Within HSE06, Mo4W2TaTi2 in C2/m is found to have a theoretical bandgap of 0.00 eV.
the (10-10) In3RuY3Ge2 surface in P-62m (film 18.8 angstroms in thickness) was studied in MS0, where its DOS within ~0.2 eV of EF equals 0.468 states/eV per atom.
Li2H6PtO6 in P-3 was studied in rev-vdW-DF2, where its volume per atom equals 7.4 Å3/atom.
Within PBEsol, a neutral Ru vacancy in CaRuGa2 in R-3m (32-atom cell, from the pure elements) is found to have an E_form of 0.70 eV.
Within r2SCAN, a neutral Ga antisite on the Rh site in Ga6RhIr2 in P-3m1 (calculated in a cell of 36 atoms) is found to have a DOS within ~0.4 eV of EF of 0.407 states/eV per atom.
Within PBEsol+DMFT, Ta2V2Si4As3P in I4mm is found to have a theoretical bandgap of 0.00 eV.
Within r²SCAN+SOC, a neutral W antisite on the Ni site (site 3 of 3) in Ni7W in P-6m2 (calculated in a cell of 24 atoms) (remark: doubtful: the average over energy may be far from the value at the Fermi level itself, and can even change the other way) is found to have a DOS within ~0.4 eV of EF of 1.121 states/eV per atom.
Within HSE06, the (11-20) Ga2Ni3Mn surface in P-3m1 (film 8.1 angstroms in thickness) is found to have a net magnetic moment μ of 0.97 μB/atom.
the (110) Au2Ca2Ba surface in Cmc2_1 (film 8.3 angstroms in thickness) was studied in r²SCAN+SOC (remark: doubtful: it includes the strain energy of another functional's geometry), where its surface energy equals 0.67 J/m².
the (100) CuCo7 surface in Imm2 (film 3.7 angstroms in thickness) was studied in PBEsol, where its surface energy equals 2.83 J/m².
Within r2SCAN, Ca incorporated on the Mg sublattice (site 2 of 2) in Rh4FeZrMg2 in P4/mmm (sublattice concentration 1/8) is found to have an a-axis length of 4.413 Å, a lattice constant c of 6.256 Å, an average distance from the dopant site to its 8 nearest neighbors of 2.802 Å and a volumetric strain based on volume per atom of 1.740 %.
A neutral Li interstitial in IrScBaO6 in P312 (calculated in a cell of 27 atoms) was studied in r2SCAN, where its largest atomic spin magnetic moment equals 1.077 Bohr magnetons.